Calculated properties

bare (10-10) face of hexagonal wurtzite ZnO, reaction Zn* + 2 CH3COOH(g) → Zn vacancy holding 2 H + Zn(CH3COO)2(g) at a top Zn atom (originally bonded to 3 O), cell area 1.34 nm² by rev-vdW-DF2//r²SCAN+rVV10 (remark: r2SCAN+rVV10 missed its lab check on which materials etch) -> ΔE_overall per atom removed -0.40 eV